Simulation summary

Zr3S3Se2Te (P3m1, trigonal), -0.8% isotropic strain within the (0001) plane
functional: r2SCAN+D3(BJ)+SOC
density of electronic states g(E) within roughly 0.2 eV on either side of the Fermi level: 0.177 states/eV per atom
energy difference ΔE with respect to the unstrained lattice: 1.273 meV/atom
mean in-plane stress σ∥ (positive = tensile): -1.010 GPa

Sc3Ni2Zn (P4/mmm, tetragonal)
functional: LDA (VWN)
density of electronic states g(E) within roughly 0.2 eV on either side of the Fermi level: 0.725 states/eV per atom

In4AuSb5 (R3m, rhombohedral)
functional: TASK
density of electronic states g(E) within roughly 0.2 eV on either side of the Fermi level: 0.365 states/eV per atom

ZrWSe4 (P2/m), on the lattice of ZrTiSe4
functional: rVV10
density of electronic states g(E) within roughly 0.2 eV on either side of the Fermi level: 0.699 states/eV per atom

Rh2CuSi (Fm-3m, cubic)
functional: PBEsol+SOC
density of electronic states g(E) within roughly 0.2 eV on either side of the Fermi level: 0.390 states/eV per atom
average electron speed at the Fermi level: 5.123 10⁵ m/s

SrCd2Si2 (I4/mmm)
functional: WC
density of electronic states g(E) within roughly 0.2 eV on either side of the Fermi level: 0.286 states/eV per atom

Al2Ni3In (R-3m)
functional: mBEEF
density of electronic states g(E) within roughly 0.2 eV on either side of the Fermi level: 0.358 states/eV per atom

YCu2Si2 (I4/mmm, tetragonal)
functional: vdW-DF3-opt2
density of electronic states g(E) within roughly 0.2 eV on either side of the Fermi level: 0.234 states/eV per atom

SbGa4As5 (R3m)
functional: DFT-PBEsol
density of electronic states g(E) within roughly 0.2 eV on either side of the Fermi level: 0.357 states/eV per atom

CsNaMoCl6 (P312, trigonal), -1.2% isotropic strain within the (0001) plane
functional: DFT-PBEsol
density of electronic states g(E) within roughly 0.2 eV on either side of the Fermi level: 0.805 states/eV per atom
spin polarization near EF: 100 %
maximum spin magnetic moment on a single atom: 1.427 μ_B
energy difference ΔE with respect to the unstrained lattice: 0.489 meV/atom
mean in-plane stress σ∥ (positive = tensile): -0.215 GPa

Ti2Ag4Ni2B (I4/mmm, tetragonal), cell parameters taken from Ti2Rh4Ni2B
functional: DFT-r2SCAN
density of electronic states g(E) within roughly 0.2 eV on either side of the Fermi level: 0.794 states/eV per atom
spin polarization near EF: 46.53 %
maximum spin magnetic moment on a single atom: 1.266 μ_B

L11 PdPt (R-3m, rhombohedral)
functional: OFR2
density of electronic states g(E) within roughly 0.2 eV on either side of the Fermi level: 1.926 states/eV per atom
average electron speed at the Fermi level: 3.380 10⁵ m/s

TiNbVBi (I4/mmm, tetragonal), -1% isotropic strain within the (100) plane
functional: optB88-vdW
density of electronic states g(E) within roughly 0.2 eV on either side of the Fermi level: 0.841 states/eV per atom

delta-Pd2Al3 (P-3m1, trigonal), (11-20) in-plane biaxial strain of +2%, no out-of-plane cell relaxation
functional: DFT-HSE06
density of electronic states g(E) within roughly 0.2 eV on either side of the Fermi level: 0.216 states/eV per atom
energy difference ΔE with respect to the unstrained lattice: 12.47 meV/atom
mean in-plane stress σ∥ (positive = tensile): 5.941 GPa

D022 niobium trialuminide (I4/mmm, tetragonal)
functional: DFT (LDA)
density of electronic states g(E) within roughly 0.2 eV on either side of the Fermi level: 0.160 states/eV per atom
average electron speed at the Fermi level: 2.959 10⁵ m/s

ScZr4TaSi4 (P4/m, tetragonal)
functional: r2SCAN+SOC
density of electronic states g(E) within roughly 0.2 eV on either side of the Fermi level: 0.733 states/eV per atom

ZrCuGa (F-43m, cubic)
functional: rMS-RPBEl
density of electronic states g(E) within roughly 0.2 eV on either side of the Fermi level: 0.091 states/eV per atom

Al2In2N2PAs (Pmm2), +2% biaxial strain in the (100) plane, other dimensions held
functional: DFT (LDA)
density of electronic states g(E) within roughly 0.2 eV on either side of the Fermi level: 0.168 states/eV per atom

PdNiGe (P4/nmm, tetragonal)
functional: DFT-r2SCAN
density of electronic states g(E) within roughly 0.2 eV on either side of the Fermi level: 0.162 states/eV per atom
direction-averaged Drude plasma frequency: 3.401 eV
in-plane Drude plasma frequency: 3.463 eV
ħω_p,c: 3.272 eV
bulk resistivity × MFP, directional mean: 27.55 10⁻¹⁶ Ω m²
basal-plane ρλ: 25.88 10⁻¹⁶ Ω m²

Hf2NbSn (P4/mmm)
functional: DFT-HSE06
density of electronic states g(E) within roughly 0.2 eV on either side of the Fermi level: 0.444 states/eV per atom
average electron speed at the Fermi level: 5.334 10⁵ m/s
shear modulus (VRH average): 59.19 GPa
VRH-averaged elastic modulus E: 154.1 GPa
elastic stiffness coefficient c11: 177.3 GPa
elastic stiffness coefficient c12: 124.3 GPa

Ti2ZrS4Se2 (P3m1, trigonal), -1% isotropic strain within the (0001) plane
functional: r2SCAN+D3(BJ)
density of electronic states g(E) within roughly 0.2 eV on either side of the Fermi level: 0.128 states/eV per atom
energy difference ΔE with respect to the unstrained lattice: 2.184 meV/atom
mean in-plane stress σ∥ (positive = tensile): -1.582 GPa

CuSnPTe (R3m, rhombohedral), cell parameters taken from CuSnAsTe
functional: LAK
density of electronic states g(E) within roughly 0.2 eV on either side of the Fermi level: 0.220 states/eV per atom
average electron speed at the Fermi level: 3.664 10⁵ m/s

ScZr3O (Pm-3m)
functional: SOGGA11
density of electronic states g(E) within roughly 0.2 eV on either side of the Fermi level: 1.034 states/eV per atom

SrPt3In2 (P6/mmm, hexagonal)
functional: DFT (LDA)
density of electronic states g(E) within roughly 0.2 eV on either side of the Fermi level: 0.285 states/eV per atom

HfPd6Cd (P4/mmm, tetragonal), cell parameters taken from HfPd6In
functional: DFT-r2SCAN
density of electronic states g(E) within roughly 0.2 eV on either side of the Fermi level: 0.659 states/eV per atom

W6MoRh (Cmmm, orthorhombic)
functional: DFT-HSE06
density of electronic states g(E) within roughly 0.2 eV on either side of the Fermi level: 0.615 states/eV per atom

Hf3VP4 (P3m1, trigonal), cell parameters taken from Hf3TiP4
functional: TM
density of electronic states g(E) within roughly 0.2 eV on either side of the Fermi level: 0.490 states/eV per atom
spin polarization near EF: 43.49 %
maximum spin magnetic moment on a single atom: 0.933 μ_B

TaNbNi (Fmmm, orthorhombic)
functional: DFT-r2SCAN
density of electronic states g(E) within roughly 0.2 eV on either side of the Fermi level: 0.982 states/eV per atom
direction-averaged Drude plasma frequency: 3.927 eV
bulk resistivity × MFP, directional mean: 10.05 10⁻¹⁶ Ω m²

LaCuZn2 (R3m, rhombohedral)
functional: rSCAN
density of electronic states g(E) within roughly 0.2 eV on either side of the Fermi level: 0.714 states/eV per atom
average electron speed at the Fermi level: 4.072 10⁵ m/s

ZrHfNbN3 (P3m1, trigonal), -1.5% isotropic strain within the (0001) plane
functional: DFT (LDA)
density of electronic states g(E) within roughly 0.2 eV on either side of the Fermi level: 0.335 states/eV per atom
energy difference ΔE with respect to the unstrained lattice: 8.173 meV/atom
mean in-plane stress σ∥ (positive = tensile): -7.649 GPa

Ti6PdAg (Pm-3, cubic)
functional: DFT-r2SCAN
density of electronic states g(E) within roughly 0.2 eV on either side of the Fermi level: 1.180 states/eV per atom
shear modulus (VRH average): 46.60 GPa
VRH-averaged elastic modulus E: 125.6 GPa
elastic stiffness coefficient c11: 226.1 GPa
elastic stiffness coefficient c12: 92.62 GPa
elastic stiffness coefficient c44: 36.52 GPa

CaRhP (P63/mmc, hexagonal)
functional: revTPSS
density of electronic states g(E) within roughly 0.2 eV on either side of the Fermi level: 0.650 states/eV per atom